Ru(0001)-(2×2)-O (0.25 ML, hcp sites), reaction MoO2Cl2 → MoO2Cl* + Cl* at a full inhibitor layer of aniline (bound by aniline → C6H6N* + ½ H2; 4.0 per nm²), less one molecule per cell,, 1.76 nm² slab cell, gas phase at 10 Pa / transition-state theory on optB88-vdW//r2SCAN+rVV10 (remark: not checked against measurements; an upper limit; with estimated vibrations) / log10 of the fraction of impinging molecules that react at 400 °C -0.3
pristine (100) surface of TiN, reaction Ru(EtCp)2 → C14H17Ru* + H* (by C-H scission, on the surface's metal atoms; Ru(EtCp)2 = bis(ethylcyclopentadienyl)ruthenium) at a full inhibitor layer of octylphosphonic acid (bound by OctPO3H2 → PC8H18O3* + ½ H2; 5.0 per nm²), 1.78 nm² supercell / r2SCAN+rVV10 (remark: not checked against measurements; from a constrained structure, not a true saddle) / ETS relative to the separated reactants 2.77 eV / shift of the transition-state energy by the inhibitor, inhibited less uninhibited surface, each at its best site 2.45 eV
a-HfO2 with a surface OH coverage of 6.7 per nm², (cyclopentadienyl)trimethoxohafnium adsorbed on a full inhibitor layer of (dimethylamino)trimethylsilane (bound by SiMe3(NMe2) + H* → SiC3H9* + C2H7N; 2.5 per nm²), less one molecule per cell,, 1.19 nm² supercell / r2SCAN+rVV10 (remark: not checked against measurements; one patch of a glass that a learned potential made) / ΔE_ads for the molecularly adsorbed state (negative = stable) -1.62 eV
clean Cu(111) surface, reaction [C4H9S]* + Ru(EtCp)(NC4H4) → EtCp* + [C4H9S]Ru(NC4H4) (Ru(EtCp)(NC4H4) = (ethylcyclopentadienyl)(pyrrolyl)ruthenium) at a full inhibitor layer of butanethiol (bound by BuSH → C4H9S* + ½ H2; 6.1 per nm²), 1.48 nm² slab cell, gas phase at 10 Pa / transition-state theory on r2SCAN+rVV10 (remark: not checked against measurements; a structure isn't fully relaxed; a surface atom is drawn up, over an unknown barrier; an inhibitor lifts off the surface, over an unknown barrier; from a constrained structure, not a true saddle; with estimated vibrations) / log10 of the prefactor of the reaction from the adsorbed state in s⁻¹ at 250 °C 13.6 / log10 of the rate constant from the adsorbed state in s⁻¹ at 250 °C -35.2
bare W(110), reaction HfCp(NMe2)3 → C11H22HfN3* + H* (by C-H scission; HfCp(NMe2)3 = (cyclopentadienyl)tris(dimethylamido)hafnium) at a full inhibitor layer of (dimethylamino)dimethyl(octyl)silane (bound by SiMe2(nOct)(NMe2) → SiC11H26N* + CH3*; 1.3 per nm²), 1.48 nm² cell / rev-vdW-DF2//r2SCAN+rVV10 (remark: not checked against measurements) / final-state energy with products adsorbed, relative to reactants at infinite separation -0.01 eV
native cobalt oxide, modelled as wurtzite CoO(0001) with 5.7 bridging OH/nm², reaction [C4H9O3P]H* + MoO2Cl2 → [C4H9O3P]MoOCl2(OH)* at a full inhibitor layer of butylphosphonic acid (bound by BuPO3H2 → PC4H10O3* + H*; 2.8 per nm²), 1.40 nm² slab cell, gas phase at 10 Pa / transition-state theory on rev-vdW-DF2//r2SCAN+rVV10 (remark: not checked against measurements; a chelated product may be lower; its electronic state is in doubt; the product can fall back, so it assumes a further step that takes 1 s; this method nearly closes the oxide's gap; with estimated vibrations) / common logarithm of the net per-site reaction rate in s⁻¹ at 250 °C, competition from other reactions ignored -5.2 / common logarithm of the net per-site reaction rate in s⁻¹ at 400 °C, competition from other reactions ignored -6.9 / common logarithm of the net per-site reaction rate in s⁻¹ at 550 °C, competition from other reactions ignored -7.9
methylated amorphous SiO2 (a model of SiOCH), with 2.8 Si-CH3 and 1.4 OH per nm², reaction O-H* + Ir(MeCp)(chd) → O-Ir(MeCp)(chd·H)* (Ir(MeCp)(chd) = (1,3-cyclohexadiene)(methylcyclopentadienyl)iridium) at a full inhibitor layer of (dimethylamino)trimethylsilane (bound by SiMe3(NMe2) + H* → SiC3H9* + C2H7N; 0.7 per nm²), 1.45 nm² cell, gas at 10 Pa / transition-state theory on optB88-vdW//r2SCAN+rVV10 (remark: not checked against measurements; one patch of a glass that a learned potential made; the product can fall back, so it assumes a further step that takes 1 s; the slab may have a lower form; with estimated vibrations) / common logarithm of the net per-site reaction rate in s⁻¹ at 150 °C, competition from other reactions ignored -14.4 / common logarithm of the net per-site reaction rate in s⁻¹ at 250 °C, competition from other reactions ignored -13.4 / common logarithm of the net per-site reaction rate in s⁻¹ at 350 °C, competition from other reactions ignored -13.7
amorphous Al2O3 with 7.2 OH per nm², carrying the product of O-H* + RuCp2 → O-Ru(C5H5)* + CpH, reaction Ru(C5H5)* + H2 → RuH(C5H5)* + H* (with that H on an atom that held the fragment), 1.11 nm² cell / HSE06-D3(BJ)//r2SCAN+rVV10 (remark: not checked against measurements; a bond of the adsorbed molecule is much longer than in the gas; one patch of a glass that a learned potential made; the slab has a lower form) / activation energy Ea referenced to the adsorbed state 1.00 eV
bare Pnma-NiSi(010) (b < a, c), reaction Ru(EtCp)2 → C14H17Ru* + H* (by C-H scission; Ru(EtCp)2 = bis(ethylcyclopentadienyl)ruthenium) at a full inhibitor layer of aniline (bound by aniline → C6H6N* + H*; 2.7 per nm²), less one molecule per cell,, 1.13 nm² slab cell, gas phase at 10 Pa / transition-state theory on rev-vdW-DF2//r2SCAN+rVV10 (remark: not checked against measurements; crowded by its periodic images; the slab has a lower form; with estimated vibrations) / log10 of the rate constant from the adsorbed state in s⁻¹ at 250 °C 1.7
amorphous MoO3 with 4.1 OH/nm² (model of the native oxide on Mo), reaction O-H* + MoO2Cl2 → O-MoO2Cl* + HCl at a full inhibitor layer of bis(dimethylamino)dimethylsilane (bound by SiMe2(NMe2)2 + H* → SiC4H12N* + C2H7N; 2.0 per nm²), less one molecule per cell,, 1.46 nm² supercell / r2SCAN+rVV10 (remark: one patch of a glass that a learned potential made) / interatomic distance between the reacting hydrogen and chlorine atoms at the transition state 1.44 Å / interatomic distance between the reacting molybdenum and oxygen atoms at the transition state 1.93 Å / interatomic distance between the reacting oxygen and hydrogen atoms at the transition state 1.34 Å / interatomic distance between the reacting molybdenum and chlorine atoms at the transition state 2.84 Å
hydroxylated rutile SnO2(110) (4.7 terminal and 4.7 bridging OH per nm²), HfCl4 adsorbed on a full inhibitor layer of (dimethylamino)trimethylsilane (bound by SiMe3(NMe2) + H* → SiC3H9* + C2H7N; 2.3 per nm²), 1.29 nm² slab cell, gas phase at 10 Pa / transition-state theory on optB88-vdW//r2SCAN+rVV10 (remark: not checked against measurements; sensitive to the slab's thickness; with estimated vibrations) / base-10 logarithm of the equilibrium fractional coverage of the intact adsorbate at 250 °C, without reactions -9.7
disordered RuO2 layer on Ru(0001), with 3.8 OH per nm² (a model of ruthenium's native oxide), carrying the product of O-H* + MoF6 → O-MoF5* + HF, H2 adsorbed, 1.57 nm² supercell / RPBE//r2SCAN+rVV10 (remark: not checked against measurements; its electronic state is in doubt; one patch of a glass that a learned potential made; the precursor's own reaction is doubtful) / ΔE_ads for the molecularly adsorbed state (negative = stable) 0.16 eV